Compound & System & Method & Remark & Infrared intensity (per cell, field normal to the surface) [km/mol] \\
\hline
amorphous SiO2 with 4.1 OH per nm² & band of the O-H stretch of weakly hydrogen-bonded OH bonded to Si (one mode per cell) at the reacting site after the step O-H* + O-Ru(EtCp)* → (O)2Ru* + EtCpH (earlier: Ru(EtCp)(dmpd) binds at O-H and loses dmpd as Hdmpd; dmpd = 2,4-dimethylpentadienyl), 1.5 nm² cell & r2SCAN+rVV10 & not checked against measurements; one small patch, and a learned potential made the glass; the product may have lower forms & 57 \\